{"compound": "4H-SiC", "space_group": "P63mc, no. 186", "system": "O(C)–N(C) complex, 4H polytype, charge 0, spin 1/2, on the hexagonal site of C and the quasi-cubic site of C, about Cs symmetry, nucleus: C with 4 Si at 1.87 Å, 1.87 Å from the atom with the most spin, mean of 2 alike", "method": "PBEsol on HSE06 geometries", "remark": "this charge is never the stable one", "isotropic ¹³C hyperfine coupling constant [MHz]": 10.1, "dipolar ¹³C hyperfine coupling constant T (A∥ = a_iso + 2T) [MHz]": 2.72, "Voronoi spin population of the atom [electrons]": 0.035}
{"compound": "C", "space_group": "Fd-3m, no. 227", "system": "C(i)–C(i) complex, charge +1, spin 1/2, about C2h symmetry, nucleus: C with 4 C at 1.41 to 1.56 Å, 3.25 Å from the atom with the most spin, mean of 2 alike", "method": "DD-PBE0 on HSE06 geometries", "isotropic ¹³C hyperfine coupling constant [MHz]": 15.1, "dipolar ¹³C hyperfine coupling constant T (A∥ = a_iso + 2T) [MHz]": 2.92, "Voronoi spin population of the atom [electrons]": 0.018}